Computed values

| compound | case | theory | remark | result |
|---|---|---|---|---|
| a-InGaZnO₄ (cooling rate 270 K/ps) | Zn atom (bonded to 4 O; 3.75 Å from the defect) at interstitial H (charge +1; as a hydroxyl; nearest metals Zn at 2.5 Å, Zn at 2.5 Å, In at 2.7 Å, Ga at 3.0 Å and Ga at 3.0 Å) | HSE06 on r2SCAN geometries | such values missed their lab check; a learned potential made the glass; the sign means little, as η is near 1 | C_Q (e²qQ/h) of ⁶⁷Zn -10.8 MHz |
| amorphous indium gallium zinc oxide with an atomic ratio of In:Ga:Zn = 1:1:2 | Zn atom (neighbours O at 1.90, 1.98, 1.98 and 1.99 Å; nearest metal In at 3.01 Å; 2.33 Å from the defect) at interstitial H (charge +1; as a hydroxyl; nearest metals Zn at 2.3 Å, In at 2.6 Å, In at 2.8 Å, Ga at 2.8 Å and Zn at 3.3 Å) | LAK on r2SCAN geometries | such values missed their lab check; a learned potential made the glass | C_Q (e²qQ/h) of ⁶⁷Zn 13.0 MHz; quadrupolar asymmetry 0.82 |
| non-crystalline In-Zn oxide of metal composition In:Zn = 1:3 | Zn atom (bonded to 4 O; 2.64 Å from the defect) at an O vacancy (charge +2; the missing O was bonded to 4 Zn; nearest metals Zn at 2.4 Å, Zn at 2.5 Å, Zn at 2.6 Å, Zn at 2.6 Å and Zn at 3.3 Å) | HSE06 on r2SCAN geometries | such values missed their lab check; a learned potential made the glass; includes a lasting rearrangement of the glass; the sign means little, as η is near 1 | C_Q (e²qQ/h) of ⁶⁷Zn -23.8 MHz |
| non-crystalline In-Zn oxide of metal composition In:Zn = 5:1 | Zn atom (bonded to 4 O; 3.86 Å from the defect) at an O vacancy holding one H (charge +1; as H on metal; the missing O was bonded to 4 In; nearest metals In at 2.0 Å, In at 2.2 Å, In at 2.8 Å, In at 3.0 Å and In at 3.6 Å) | LAK on r2SCAN geometries | such values missed their lab check; a learned potential made the glass | C_Q (e²qQ/h) of ⁶⁷Zn -17.8 MHz |
| amorphous indium gallium zinc oxide with an atomic ratio of In:Ga:Zn = 2:1:1 | Zn atom (bonded to 4 O at 1.89 to 2.04 Å) (the lower in coupling of 2 such), quenched sample no. 7, free of defects | LAK on r2SCAN geometries | such values missed their lab check; a learned potential made the glass | C_Q (e²qQ/h) of ⁶⁷Zn -23.8 MHz |
| amorphous In-Ga-Zn oxide (In:Ga:Zn = 2:1:2) | Zn atom (bonded to 4 O; to 5 O without the defect; 3.84 Å from the defect) at an O vacancy (charge 0; the missing O was bonded to 1 In and 2 Ga; nearest metals Ga at 1.6 Å, Ga at 1.6 Å, In at 2.7 Å, Ga at 3.2 Å and Zn at 3.3 Å) | r²SCAN | such values missed their lab check; a learned potential made the glass | C_Q (e²qQ/h) of ⁶⁷Zn 15.3 MHz; quadrupolar asymmetry 0.58 |
| amorphous In-Ga-Zn oxide (In:Ga:Zn = 4:2:3) | Zn atom (bonded to 4 O; 3.79 Å from the defect) at an O vacancy (charge 0; the missing O was bonded to 2 In, 1 Ga and 1 Zn; nearest metals In at 1.7 Å, Zn at 1.9 Å, In at 2.5 Å, Ga at 2.6 Å and Zn at 3.5 Å) | HSE06 on r2SCAN geometries | such values missed their lab check; a learned potential made the glass; it may ionize in a larger cell | C_Q (e²qQ/h) of ⁶⁷Zn 26.8 MHz |
| amorphous indium gallium zinc oxide with an atomic ratio of In:Ga:Zn = 3:1:2 | Zn atom (bonded to 4 O; 2.95 Å from the defect) at an O vacancy holding two H (charge 0; as two H on metals; the missing O was bonded to 2 In and 1 Ga; nearest metals In at 1.8 Å, Ga at 2.1 Å, In at 2.4 Å, Ga at 3.1 Å and Zn at 3.4 Å) | LAK on r2SCAN geometries | such values missed their lab check; a learned potential made the glass; includes a lasting rearrangement of the glass | C_Q (e²qQ/h) of ⁶⁷Zn 27.5 MHz |
| amorphous indium gallium zinc oxide with an atomic ratio of In:Ga:Zn = 5:1:6 | Zn atom (bonded to 4 O; 2.85 Å from the defect) at interstitial H (charge -1; as a hydroxyl; nearest metals Zn at 2.3 Å, Zn at 2.4 Å, Zn at 2.8 Å, Zn at 2.8 Å and In at 2.8 Å) | HSE06 on r2SCAN geometries | such values missed their lab check; a learned potential made the glass; it may ionize in a larger cell; metals trap two of the electrons, and in HSE06 such forms are almost never as stable as charge +1; includes a lasting rearrangement of the glass | C_Q (e²qQ/h) of ⁶⁷Zn -21.0 MHz |
| amorphous indium gallium zinc oxide with an atomic ratio of In:Ga:Zn = 1:2:1 | Zn atom (bonded to 4 O at 1.91 to 2.14 Å), quenched sample no. 4, free of defects | LAK on r2SCAN geometries | such values missed their lab check; a learned potential made the glass; the sign means little, as η is near 1 | C_Q (e²qQ/h) of ⁶⁷Zn -23.3 MHz |
| amorphous indium gallium zinc oxide with an atomic ratio of In:Ga:Zn = 1:3:2 | Zn atom (bonded to 4 O; 2.94 Å from the defect) at an O vacancy holding two H (charge +2; as one H on metal and a hydroxyl; the missing O was bonded to 1 In, 1 Ga and 2 Zn; nearest metals Ga at 1.7 Å, Zn at 2.1 Å, Zn at 2.3 Å, In at 2.8 Å and Ga at 3.5 Å) | LAK on r2SCAN geometries | such values missed their lab check; a learned potential made the glass | C_Q (e²qQ/h) of ⁶⁷Zn 18.8 MHz |
| non-crystalline Ga-Zn oxide of metal composition Ga:Zn = 1:5 | Zn atom (bonded to 4 O; 3.64 Å from the defect) at interstitial H (charge -1; as H on metal; nearest metals Zn at 1.6 Å, Zn at 1.7 Å, Zn at 3.2 Å, Zn at 3.2 Å and Zn at 3.2 Å) | HSE06 on r2SCAN geometries | such values missed their lab check; a learned potential made the glass; usually not the lowest form at this charge | C_Q (e²qQ/h) of ⁶⁷Zn -21.0 MHz |
| amorphous indium gallium zinc oxide with an atomic ratio of In:Ga:Zn = 5:1:3 | Zn atom (bonded to 4 O; 3.54 Å from the defect) at an O vacancy (charge +2; the missing O was bonded to 2 In, 1 Ga and 1 Zn; nearest metals In at 2.3 Å, In at 2.3 Å, Zn at 2.5 Å, Ga at 2.9 Å and In at 3.3 Å) | LAK on r2SCAN geometries | such values missed their lab check; a learned potential made the glass; the structure isn't a minimum in HSE06; includes a lasting rearrangement of the glass | C_Q (e²qQ/h) of ⁶⁷Zn 26.8 MHz |
| non-crystalline Ga-Zn oxide of metal composition Ga:Zn = 1:1 | Zn atom (bonded to 4 O; 3.09 Å from the defect) at an O vacancy holding two H (charge 0; as two H on metals; the missing O was bonded to 2 Ga and 2 Zn; nearest metals Ga at 1.9 Å, Zn at 2.3 Å, Zn at 2.7 Å, Zn at 3.0 Å and Ga at 3.0 Å) | r²SCAN | such values missed their lab check; a learned potential made the glass | C_Q (e²qQ/h) of ⁶⁷Zn 15.3 MHz; quadrupolar asymmetry 0.50 |
| non-crystalline Ga-Zn oxide of metal composition Ga:Zn = 2:1 | Zn atom (bonded to 4 O; 2.39 Å from the defect) at an O vacancy holding two H (charge +2; as one H on metal and a hydroxyl; the missing O was bonded to 3 Ga; nearest metals Ga at 1.6 Å, Ga at 2.0 Å, Ga at 2.3 Å, Zn at 3.1 Å and Ga at 3.2 Å) | LAK on r2SCAN geometries | such values missed their lab check; a learned potential made the glass | C_Q (e²qQ/h) of ⁶⁷Zn -24.8 MHz |
| amorphous indium gallium zinc oxide with an atomic ratio of In:Ga:Zn = 1:3:6 | Zn atom (bonded to 4 O at 1.86 to 2.11 Å), quenched sample no. 1, free of defects | r²SCAN | such values missed their lab check; a learned potential made the glass | C_Q (e²qQ/h) of ⁶⁷Zn 27.2 MHz; quadrupolar asymmetry 0.86 |